First-principles data

According to rev-vdW-DF2, a 2D sheet of GeSSeSn (Pmc2₁) (number of layers: 1) (remark: doubtful) has an ionization energy of 5.07 eV. At the PET-MAD-S 1.6 (machine-learned potential) level, NbO₈Ti₂W (Cm) shows a shear modulus (Hill average) of 54.12 GPa, a Young's modulus (Hill average) of 145.9 GPa, a highest zone-centre vibration of the computed cell of 856.9 cm⁻¹, a Poisson's ratio (Hill average) of 0.348, a longitudinal speed of sound in a polycrystal of 6.458 km/s and a transverse speed of sound in a polycrystal of 3.117 km/s.